## Ba2LaFe3O9 in #164, external pressure of 10 GPa
DFT-PBE results
net spin moment: 0.6 Bohr magnetons per atom

## Sr2ZrRuO6 in #12
WC results
net spin moment: 0.2 Bohr magnetons per atom

## FeBi2SnO6 in #8
BLYP results
remark: not the ground state
net spin moment: 0.4 Bohr magnetons per atom

## Fe3PdNi2 in C2/m
DFT-r2SCAN results
net spin moment: 1.7 Bohr magnetons per atom

## CoAl in #12, (010) biaxial strain, ε = +1%
DFT-PBE results
net spin moment: 0.1 Bohr magnetons per atom

## MnCd4S5 in #156
DFT-PBE results
net spin moment: 0.5 Bohr magnetons per atom

## Rb4Ni2O5 in #14
DFT-r2SCAN results
net spin moment: 0.0 Bohr magnetons per atom

## HfVSe4, sheet, on the lattice of HfVS4
DFT-PBEsol results
net spin moment: 0.1 Bohr magnetons per atom

## AlInMnNi in #123, (001) biaxial strain, ε = +2%
DFT (LDA) results
net spin moment: 0.5 Bohr magnetons per atom

## ZrTiV2O8 in #21, -1.5% uniaxial strain parallel to [100]
DFT (LDA) results
net spin moment: 0.2 Bohr magnetons per atom

## Mn3WP2As2 in Pm, +3.6% biaxial strain in the (001) plane
DFT-r2SCAN results
net spin moment: 0.9 Bohr magnetons per atom

## Na3GdBr6 in R3, +1.5% uniaxial strain along [0001]
DFT (LDA) results
net spin moment: 0.7 Bohr magnetons per atom

## HfNbTi2O8 in #35
DFT-PBEsol results
net spin moment: 0.1 Bohr magnetons per atom

## IrCo in #6
optB88-vdW results
net spin moment: 0.8 Bohr magnetons per atom

## CrPtS4 in P2/m, +3% biaxial strain in the (100) plane
DFT (LDA) results
net spin moment: 0.4 Bohr magnetons per atom

## stannite Cu2MnSnSe4, applied [001]–[100] shear of +1.8%
DFT-r2SCAN results
net spin moment: 0.6 Bohr magnetons per atom

## SrNi2Bi2O8 in #148
DFT-r2SCAN results
net spin moment: 0.0 Bohr magnetons per atom

## Na2CrF5 in C2/c
DFT-r2SCAN results
net spin moment: 0.4 Bohr magnetons per atom

## BaSrDyTaO6 in #216
DFT-PBE results
net spin moment: 0.5 Bohr magnetons per atom

## NaFe4Sb12 in #204
DFT-PBEsol results
net spin moment: 0.2 Bohr magnetons per atom

## MnFe3B4 in Pm, +1% biaxial strain in the (001) plane
DFT-r2SCAN results
net spin moment: 1.0 Bohr magnetons per atom

## TiPt6Si6 in #191, external pressure of 10 GPa
SCAN results
net spin moment: 0.1 Bohr magnetons per atom

## Mn2Cu3ZnF12 in #65
DFT-r2SCAN results
net spin moment: 0.7 Bohr magnetons per atom

## Ba2TiCrO6 in P3m1
DFT-r2SCAN results
net spin moment: 0.2 Bohr magnetons per atom

## Tl2Mn4O9 in #12
PBE+U results
net spin moment: 0.8 Bohr magnetons per atom

## Sr2HfRuO6 in #123, (100) biaxial strain, ε = -0.8%
DFT-PBE results
remark: doubtful
net spin moment: 0.2 Bohr magnetons per atom

## Na4Cr3CoO8 in P2/m
PBE+U results
net spin moment: 0.2 Bohr magnetons per atom

## FePtSb in #189
DFT-PBE results
net spin moment: 0.9 Bohr magnetons per atom

## rock salt EuO, -0.5% uniaxial strain parallel to [111]
DFT (LDA) results
net spin moment: 3.4 Bohr magnetons per atom
measured: unstrained EuO (rock salt, Fm-3m): saturation moment per atom 3.5 μB (low-temperature limit)

## CdMn3Se4 in #156, (0001) biaxial strain, ε = +1.6%
DFT-r2SCAN results
net spin moment: 1.9 Bohr magnetons per atom

## Ni4Cu3Sn7 in #156, in the unit cell of Ni4Cu3In7
DFT-PBEsol results
net spin moment: 0.0 Bohr magnetons per atom

## MnNi3 in #221
optB88-vdW results
net spin moment: 1.2 Bohr magnetons per atom
measured: saturation moment per atom 1.1 μB (Cu3Au type, 0 K, ordered state)